An O atom (bonded to 2 In and 2 Zn at 1.96 to 2.30 Å) in non-crystalline InGaZnO₄ (defect-free quenched configuration #4) was studied in HSE06 on r2SCAN geometries (remark: such values missed their lab check; a learned potential made the glass), where its ¹⁷O quadrupolar coupling constant C_Q equals -3.40 MHz.
A Si atom (bonded to 2 O at 1.64 to 1.65 Å and 4 Mo at 2.55 to 2.98 Å; 2.0 Å into the amorphous SiO2 from the electrode's outer plane) in a stack of sandwich of non-crystalline SiO₂ between molybdenum (110) slabs enriched in oxygen by 1.8 atoms per nm² was studied in LAK ΔSCF on r2SCAN geometries (remark: atoms' shifts narrowly missed their lab check; one small model of the interface; the stack has a lower, rebuilt form; the shift's zero is unsure by a few tenths of an eV; the frozen core made Si's shifts 12% too large in test molecules), where its Si 2p CLS vs. mean BE in a-SiO₂ at 3–5.5 Å from the metal equals -3.22 eV.
H2 adsorbed on methylated amorphous SiO2 (a model of SiOCH), with 2.8 Si-CH3 and 1.4 OH per nm², carrying the product of O-H* + Ru(dmbd)(CO)3 → O-Ru(CO)3(dmbd·H)* (1.45 nm² supercell) was studied in transition-state theory on rev-vdW-DF2//r2SCAN+rVV10 (remark: not checked against measurements; one patch of a glass that a learned potential made; the slab may have a lower form), where its common logarithm of k_des in s⁻¹ for the molecularly adsorbed species leaving intact at 150 °C equals 12.7, its common logarithm of k_des in s⁻¹ for the molecularly adsorbed species leaving intact at 250 °C equals 12.7, its common logarithm of k_des in s⁻¹ for the molecularly adsorbed species leaving intact at 350 °C equals 12.7 and its common logarithm of k_des in s⁻¹ for the molecularly adsorbed species leaving intact at 450 °C equals 12.6.
Within ωB97M-V//ωB97X-D3(BJ), the gas-phase dissociation In(CH2SiMe3)Cl2⁺ → In(CH2SiMe3)Cl⁺ + Cl (remark: not checked against measurements) is found to have a fragmentation energy at 0 K of 1.40 eV.
the gas-phase oxidative-addition pathway from CoCl₂ + HCl to CoHCl₃ was studied in PBE0-D3(BJ)//ωB97X-D3(BJ) (remark: the same calculation in ωB97M-V missed its lab check on activation energies; the saddle lies below the product; spin-contaminated), where its enthalpy of activation at 298 K (doublet pathway, from separated reactants) equals 195.5 kJ/mol.
An O atom (neighbours Zn at 1.92 Å (which has 3 O), Zn at 2.05 Å (4 O), Zn at 2.06 Å (4 O), In at 2.18 Å (5 O); 2.78 Å from the defect) at an O vacancy (charge +2; the missing O was bonded to 4 Zn; nearest metals Zn at 2.4 Å, Zn at 2.5 Å, Zn at 2.5 Å, Zn at 2.6 Å and Zn at 2.8 Å) in amorphous In-Zn oxide (In:Zn = 1:3) (1 eV broadening, energy scale calibrated to ZnO's measured peak) was studied in r2SCAN with half a core hole (remark: such values missed their lab check; a learned potential made the glass), where its O K-edge absorption threshold (taken at a cross-section of 0.25 Mb) equals 531.54 eV, its E_centroid (O K-edge XAS, 528–548 eV) equals 538.68 eV, its O K-edge XAS peak position (1st of 4 peaks) equals 534.5 eV, its energy of the 2nd of 4 maxima in the oxygen K-edge X-ray absorption spectrum equals 540.5 eV, its photon energy at the 3rd of 4 O K-edge absorption maxima equals 543.2 eV and its energy position of peak 4 of 4 in the O K-edge X-ray absorption near-edge structure equals 546.1 eV.
interstitial H near the interface of amorphous Al2O3 on amorphous InGaZnO4 (1.7 Å into the amorphous InGaZnO4 from interface 1, bonded to 1 O at charge +1, bonded to 1 Ga + 1 In at charge -1) was studied in DFT-r2SCAN (remark: one site in one model; one charge is only metastable; its depth differs with its charge; the same calculation in HSE06 missed its lab check), where its (+1/-1) charge transition level above the a-InGaZnO₄ VBM equals 2.80 eV.
gaseous BiBr2 (name: bismuth dibromide) was studied in binary-encounter-Bethe (BEB) theory on Hartree-Fock orbitals with an ωB97M-V threshold (remark: not checked against measurements), where its total electron impact ionisation cross-section at 70 eV equals 12.6 Å², its total electron impact ionisation cross-section at 100 eV equals 11.6 Å², its total electron impact ionisation cross-section at 200 eV equals 8.45 Å², its total electron impact ionisation cross-section at 500 eV equals 4.64 Å² and its total electron impact ionisation cross-section at 1000 eV equals 2.74 Å².
Within rev-vdW-DF2//r2SCAN+rVV10, the etch step *Zn + *OH + HCl(g) → *Zn-Cl + H2O(g) (HCl turning OH into H2O; once the site has reacted with 1 HCl) on bare WZ ZnO (101̄0) surface (1.34 nm² surface cell) (remark: not checked against measurements) is found to have a reaction energy from separated reactants to separated products of -0.28 eV.
Within r2SCAN+rVV10//rev-vdW-DF2, Al(CH₃)Cl(a) → AlCl(a) + CH₃(a), IrAl(110), Al/Ir termination (remark: this method puts whole depositions too far uphill) is found to have an energy change of the surface reaction, each species adsorbed on its own of -0.19 eV.
Within r2SCAN+rVV10//rev-vdW-DF2, the (310) tetragonal copper dialuminide surface (I4/mcm, no. 140) (outer planes as cut: Cu2/Al/Al/Al at depths of 0.0/0.3/0.4/1.6 Å, axes: 6.0 × 6.0 × 4.9 Å) (remark: not checked against measurements) is found to have an electron work function of 4.25 eV.
an unsupported 6-cation-layer (100) slab cleaved from ferroelectric o-ZrO₂ (Pca21) (Al-doped in the outermost cation plane, 2 Zr replaced and 1 O removed per 1×2 cell of 51 Å², no adsorbates, polar axis c) was studied in PBEsol on r2SCAN+rVV10 geometries (remark: not checked against measurements), where its solution energy relative to corundum and monoclinic ZrO₂ equals 0.049 eV per Al and its change in vacuum-level offset upon doping (face nearer the dopants minus far face) equals 0.47 eV.